Calculated properties

When GaVO4H2 (C2/m, no. 12) (temperature: 300) is calculated with Boltzmann equation in r2SCAN+rVV10, the mean width of the phonons, as a share of their frequency, in r2SCAN with dispersion forces at 300 K is 1.1 % and the share of the lattice thermal conductivity that is tunnelling between modes at 300 K by the Boltzmann equation in r2SCAN is 0.77 %.
We ran Boltzmann equation in r2SCAN+rVV10 on AlVO4H2 (C2/m, no. 12) (temperature: 300) and found that its mean width of the phonons, as a share of their frequency, in r2SCAN with dispersion forces at 300 K is 0.7 % and its share of the lattice thermal conductivity that is tunnelling between modes at 300 K by the Boltzmann equation in r2SCAN is 0.40 %.